First-principles data

Mg8Pd2Sn [C2/m, monoclinic] / r²SCAN / hyperbolic bandwidth 0.00 eV / average interband dielectric loss factor ε″ over the 800–2500 nm band 63
MgPtAl3 [P2_1/m, monoclinic] / r²SCAN / hyperbolic bandwidth 0.00 eV / average interband dielectric loss factor ε″ over the 800–2500 nm band 43
Sr2Ni4GeP3 [P4mm, tetragonal] / r²SCAN / hyperbolic bandwidth 0.00 eV / average interband dielectric loss factor ε″ over the 800–2500 nm band 24
B33 ZrPd / r²SCAN / hyperbolic bandwidth 0.00 eV / average interband dielectric loss factor ε″ over the 800–2500 nm band 43
Ca2Au4Ga3Ge [P-4m2, tetragonal] / r²SCAN / hyperbolic bandwidth 0.00 eV / average interband dielectric loss factor ε″ over the 800–2500 nm band 45
La2RuIrP2O2 [P-4m2, tetragonal] / r²SCAN / hyperbolic bandwidth 0.50 eV / average interband dielectric loss factor ε″ over the 800–2500 nm band 2.1
tetragonal triuranium silicide / r²SCAN / hyperbolic bandwidth 0.00 eV / average interband dielectric loss factor ε″ over the 800–2500 nm band 85
Ca4MgGa3 [P4/mmm, tetragonal] / r²SCAN / hyperbolic bandwidth 0.00 eV / average interband dielectric loss factor ε″ over the 800–2500 nm band 24
Ti6Nb5Pt [Immm, orthorhombic] / r²SCAN / hyperbolic bandwidth 0.00 eV / average interband dielectric loss factor ε″ over the 800–2500 nm band 53
HfAu6In [C2/m, monoclinic] / r²SCAN / hyperbolic bandwidth 0.00 eV / average interband dielectric loss factor ε″ over the 800–2500 nm band 47
Mg8In2Sn [C2/m, monoclinic] / r²SCAN / hyperbolic bandwidth 0.00 eV / average interband dielectric loss factor ε″ over the 800–2500 nm band 63
Ca2Pt3AgSi4 [P-4m2, tetragonal] / r²SCAN / hyperbolic bandwidth 0.00 eV / average interband dielectric loss factor ε″ over the 800–2500 nm band 40
Fe2Rh5Pd [I4/mmm, tetragonal] / r²SCAN / hyperbolic bandwidth 0.00 eV / average interband dielectric loss factor ε″ over the 800–2500 nm band 68
CuZnGa [Pnma] / r²SCAN / hyperbolic bandwidth 0.00 eV / average interband dielectric loss factor ε″ over the 800–2500 nm band 36
La2YZrAs4 [P2/m, monoclinic] / r2SCAN+rVV10 / hyperbolic bandwidth 0.00 eV / average interband dielectric loss factor ε″ over the 800–2500 nm band 3.3
Mg2In8Bi [P4/mmm, tetragonal] / r²SCAN / hyperbolic bandwidth 0.00 eV / average interband dielectric loss factor ε″ over the 800–2500 nm band 83